Crystal	Case	Method	Remark	Result
In-Ga-O in the amorphous phase (In:Ga at. ratio 2:1)	Ga atom (bonded to 4 O at 1.83 to 1.95 Å), melt-quench model no. 7, without defects	r²SCAN	such values missed their lab check; a learned potential made the glass	NQCC C_Q for Ga-71 27.4 MHz; electric field gradient asymmetry parameter 0.62
Ga-Zn-O in the amorphous phase (Ga:Zn at. ratio 2:1)	Ga atom (bonded to 4 O; 3.87 Å from the defect) at an O vacancy (charge 0; the missing O was bonded to 3 Ga; nearest metals Ga at 1.4 Å, Ga at 1.5 Å, Ga at 2.8 Å, Ga at 3.4 Å and Ga at 3.6 Å)	HSE06 on r²SCAN geometries	such values missed their lab check; a learned potential made the glass; includes a lasting rearrangement of the glass	NQCC C_Q for Ga-71 16.1 MHz
Ga-Zn-O in the amorphous phase (Ga:Zn at. ratio 5:1)	Ga atom (bonded to 4 O; 3.93 Å from the defect) at interstitial H (charge -1; as a hydroxyl; nearest metals Ga at 2.5 Å, Ga at 2.8 Å, Ga at 2.8 Å, Ga at 2.8 Å and Zn at 3.2 Å)	LAK on r²SCAN geometries	such values missed their lab check; a learned potential made the glass; metals trap two of the electrons	NQCC C_Q for Ga-71 16.7 MHz
Ga-Zn-O in the amorphous phase (Ga:Zn at. ratio 1:1)	Ga atom (bonded to 4 O at 1.83 to 1.85 Å), melt-quench model no. 8, without defects	r²SCAN	such values missed their lab check; a learned potential made the glass	NQCC C_Q for Ga-71 -8.2 MHz; electric field gradient asymmetry parameter 0.61